DFT results

compound; space group; case; theory; remark; result; measured
hexagonal FMg₂ScSe₃; P-6m2; (0001) biaxial strain, ε = +1.5%; DFT (PBEsol); -; calculated band gap 1.58 eV; -
tetragonal O₈Ti₃V; P-4m2; -; r2SCAN meta-GGA; doubtful: the average over energy may be far from the value at the Fermi level itself, and can even change the other way; "density of states within about 0.4 eV of the Fermi level 0.227 states/eV per atom; spin polarisation near the Fermi level 98.85 %"; -
NaCl-type SeSn; -; -; SCAN; doubtful: it includes the strain energy of another functional's geometry; formation energy -0.35 eV/atom; SeSn (Pnma): formation enthalpy -0.46 eV/atom (298.15 K)
Li2IrReO6; R3; +2% biaxial strain in the (0001) plane; SevenNet-0 (machine-learned potential); -; "energy relative to the unstrained cell 4.315 meV/atom; mean in-plane stress, positive in tension 3.332 GPa"; -
trigonal ordered WS₁.₅Se₀.₅; P3m1; (0001) biaxial strain, ε = -1%; PBE+D3(BJ); without LO-TO splitting; highest zone-center phonon frequency 435 cm-1; -
tetragonal ordered Sr₀.₅Ca₀.₅CoO₂; I4/mmm; (110) biaxial strain, ε = -0.75%; rigid-ion Morse (force field); doubtful: it relaxed to a cell whose proportions differ from the given one's by over 8%; "energy relative to the unstrained cell 0.763 meV/atom; mean in-plane stress, positive in tension -1.262 GPa"; -
orthorhombic CdSSeSn; Pmm2; -; PET-OMAD-S (machine-learned potential); -; lowest optical phonon at the zone centre (negative if imaginary) 15.41 cm⁻¹; -
rhombohedral AlBiO₃; R3m; under an applied pressure of 5 GPa; GLLB-SC; -; mean electron effective mass 0.33 m_e; -
orthorhombic ordered GeZr₀.₅Ti₀.₅O₃; Pmm2; -; DFT (PBE); without LO-TO splitting; highest zone-center phonon frequency 824 cm-1; -
tetragonal Bi₂O₂Se; I4/mmm; uniaxial [001] strain of -0.75%; PET-OMat-S (machine-learned potential); -; lowest optical phonon at the zone centre (negative if imaginary) 36.01 cm⁻¹; -
cubic ordered Ge₀.₇₅Sn₀.₂₅; Fm-3m; -; LAK; doubtful: it includes the strain energy of another functional's geometry; formation energy 0.71 eV/atom; -
monoclinic AlGaN₃Y; Cm; -; DFT (PBEsol); -; mean electron effective mass 0.67 m_e; -